DFT results

Q: What does SevenNet-l3i5+D3(BJ) (machine-learned potential) give for Cd2SnGeO6 [R3, No. 146]?
A: The compression modulus is 163 GPa.

Task: estimate the PET-OMAD-S (machine-learned potential) result for InGaNSb [Pm, No. 6].
Answer: compression modulus 40 GPa